DFT results

With r2SCAN+rVV10, we obtain for ZnCN2 (I-42d) a minimum energy separation to the next conduction band for states near the CBM of 0.83 eV, an electron effective mass in the lightest direction of 0.74 mₑ, an electron effective mass in the heaviest direction of 0.81 mₑ, a magnitude of the exchange splitting of the conduction band edge of 0.00 eV, a splitting between the lowest and next conduction bands at the conduction band minimum of 0.95 eV and a minimum splitting between the top two valence bands near the VBM of 0.06 eV. Calculations on magnesium monoxide (MgO) with r2SCAN+rVV10 (remark: or more) yield a minimum energy separation to the next conduction band for states near the CBM of 5.00 eV and a splitting between the lowest and next conduction bands at the conduction band minimum of 5.00 eV. Calculations on orthorhombic lead carbodiimide (PbCN2) (No. 62) with r2SCAN+rVV10 yield a minimum energy separation to the next conduction band for states near the CBM of 0.00 eV, an electron effective mass in the lightest direction of 0.45 mₑ, an electron effective mass in the heaviest direction of 0.65 mₑ, a magnitude of the exchange splitting of the conduction band edge of 0.00 eV, a splitting between the lowest and next conduction bands at the conduction band minimum of 0.00 eV and a minimum splitting between the top two valence bands near the VBM of 0.00 eV. With r2SCAN+rVV10, we obtain for Ga2SeS5 (P1) a minimum energy separation to the next conduction band for states near the CBM of 0.70 eV, an electron effective mass in the lightest direction of 0.37 mₑ, an electron effective mass in the heaviest direction of 2.81 mₑ, a magnitude of the exchange splitting of the conduction band edge of 0.00 eV, a splitting between the lowest and next conduction bands at the conduction band minimum of 0.79 eV and a minimum splitting between the top two valence bands near the VBM of 0.07 eV. With r2SCAN+rVV10, we obtain for SnTeS (P21/c) a minimum energy separation to the next conduction band for states near the CBM of 0.01 eV, an electron effective mass in the lightest direction of 0.49 mₑ, an electron effective mass in the heaviest direction of 1.18 mₑ, a magnitude of the exchange splitting of the conduction band edge of 0.00 eV, a splitting between the lowest and next conduction bands at the conduction band minimum of 0.10 eV and a minimum splitting between the top two valence bands near the VBM of 0.11 eV. With r2SCAN+rVV10, we obtain for monoclinic LiSr2ReN4 (No. 11) a minimum energy separation to the next conduction band for states near the CBM of 1.00 eV, an electron effective mass in the lightest direction of 0.55 mₑ, an electron effective mass in the heaviest direction of 2.25 mₑ, a magnitude of the exchange splitting of the conduction band edge of 0.00 eV, a splitting between the lowest and next conduction bands at the conduction band minimum of 1.11 eV and a minimum splitting between the top two valence bands near the VBM of 0.21 eV. Calculations on cubic cesium magnesium ferrocyanide (Cs2MgFe(CN)6) (No. 225) with r2SCAN+rVV10 yield a minimum energy separation to the next conduction band for states near the CBM of 0.00 eV, an electron effective mass in the lightest direction of 2.06 mₑ, an electron effective mass in the heaviest direction of 2.06 mₑ, a magnitude of the exchange splitting of the conduction band edge of 0.00 eV, a splitting between the lowest and next conduction bands at the conduction band minimum of 0.00 eV and a minimum splitting between the top two valence bands near the VBM of 0.00 eV. Calculations on TbFeO3 (Pnma) with r2SCAN+U+rVV10 yield a minimum energy separation to the next conduction band for states near the CBM of 0.01 eV, an electron effective mass in the lightest direction of 2.00 mₑ, an electron effective mass in the heaviest direction of 6.43 mₑ, a magnitude of the exchange splitting of the conduction band edge of 0.00 eV, a splitting between the lowest and next conduction bands at the conduction band minimum of 0.13 eV and a minimum splitting between the top two valence bands near the VBM of 0.00 eV.